Simulation summary

Compound & Symmetry & Case & Theory & Remark & Result \\
\hline
3R-ZrCl2 & - & - & HSE06+D3 & - & computed minimum direct energy gap 2.09 eV; ρ_calc 4.41 g/cm³; decomposition energy ΔEd (compound minus competing phases) -111 meV/atom \\
AlGeO3 & P-31m & - & r2SCAN, of the electrons alone, at long wavelengths & - & optical birefringence 0.093; refractive index 1.821 \\
KNdTe2 & #166 & - & r2SCAN+rVV10 & - & largest principal value of the r2SCAN BTE lattice thermal conductivity tensor at 300 K 3.44 W m⁻¹ K⁻¹ \\
tetragonal double perovskite Sr2GaSbO6 & - & - & r²SCAN & without LO-TO splitting & highest Γ-point phonon frequency 778 cm⁻¹ \\
BaLa2O4 & Pnma & (001) surface & r2SCAN+rVV10 & - & surface energy 0.83 J/m² \\
CuPdF4 & P21/c & - & r²SCAN & - & shear modulus G 15 GPa; tensile modulus 41 GPa \\
Ir2ZrSi & #62 & - & r²SCAN & - & electron-phonon resistivity at 300 K 76.7 μΩ cm \\
spinel CdCr2Se4 & #227 & - & r2SCAN+rVV10 & - & formation energy per atom -0.83 eV atom⁻¹ \\
Rb4BaF5 & #87 & - & r²SCAN & - & volume per atom 32.0 Å3/atom \\
TiV2O4 & Fd-3m & - & Boltzmann equation in r2SCAN+U & without scattering by spins & lattice thermal conductivity anisotropy κ_max/κ_min at 300 K (r2SCAN+U, BTE) 1.00; lattice thermal conductivity along the least conductive direction at 300 K (BTE, r2SCAN+U) 29.85 W m⁻¹ K⁻¹; orientation-averaged phonon thermal conductivity at T = 300 K from r²SCAN+U Boltzmann transport calculations 29.85 W m⁻¹ K⁻¹ \\
CsCl-type MgRh & #221 & - & r²SCAN & - & formation energy per atom -0.47 eV atom⁻¹ \\
BaRh2 & Fd-3m & - & r2SCAN+rVV10 & - & volume per atom 19.9 Å3/atom \\
Sc3AsTe3 & #214 & temperature: 300, grain: 20 & Boltzmann equation in PET-MAD, on a structure that the potential relaxed and DFT didn't & - & phonon ⟨Γ/ω⟩ at 300 K (MLIP, BTE) 1.24 %; ratio of coherences' conductivity κC to total lattice thermal conductivity at 300 K (Boltzmann equation, machine-learned force field) 7.50 %; proportion of heat-carrying phonon scattering due to 4-phonon interactions at 300 K (Peierls-Boltzmann equation, machine-learning force field) 4.1 %; mean free path above which phonons carry half of the heat at 300 K (Boltzmann transport, machine-learned potential) 85.4 nm \\
Mg2SnGeN4 & #31 & - & r2SCAN's bands fitted to HSE06's (with spin-orbit coupling) & - & HSE06 band gap of the underlying bands, including spin–orbit coupling 2.73 eV \\
HgCd3Te4 & I-42m & temperature: 300, mass of: Hg, mass: 65.4 & Boltzmann equation in r2SCAN+rVV10, with Hg's mass set to 65.4 & - & coherence fraction κC/(κP + κC) at 300 K from r2SCAN BTE calculations with one element's mass modified 6.64 %; four-phonon contribution to the total scattering rate of heat-carrying phonons at 300 K with one element's mass modified (BTE, r2SCAN) 40.3 %; phonon MFP at 50% κL accumulation at 300 K from the r2SCAN BTE with the atomic mass of one element modified 47.0 nm; lattice thermal conductivity along the a axis at 300 K from the Boltzmann transport equation in r2SCAN with the atomic mass of one element changed 2.20 W m⁻¹ K⁻¹; phonon thermal conductivity along the b axis at T = 300 K from r²SCAN Boltzmann transport calculations with the mass of one atomic species modified 2.20 W m⁻¹ K⁻¹; r²SCAN Boltzmann transport lattice thermal conductivity κ_lat along c at 300 K with an artificial mass for one element 2.30 W m⁻¹ K⁻¹ \\
Ag2SiS3 & #9 & - & PBEsol, with the gap widened to HSE06's & - & electronic dielectric constant with a scissor shift to the HSE06 band gap 6.0; static dielectric constant ε0 with a scissor correction to the HSE06 gap 9.4 \\